DFT results

compound, symmetry, method, density [g/cm³], cohesive energy [eV/atom], states at Fermi level [per eV per atom]
IrPd2Al2Pb, "I4/mmm, tetragonal", r²SCAN, 10.50, 4.95, 0.245